Crystal; Symmetry; Case; Functional; Remark; Result
Ag10PtAu; #69; +3% biaxial strain parallel to (100); DFT (PBEsol); doubtful; energy difference ΔE with respect to the unstrained lattice 17.35 meV/atom
Mg5S2Te3; #119; sheared by +1.8% between the [110] and [001] axes; PET-OMAD-S (machine-learned potential); -; "energy difference ΔE with respect to the unstrained lattice 0.478 meV/atom; tangential stress 0.304 GPa"
Ge2C; #119; -; DFT (PBEsol); -; volume 15.0 Å3/atom
NbMnRu2; #123; -; optB88-vdW+SOC; -; magnetic moment per atom 0.95 μB per atom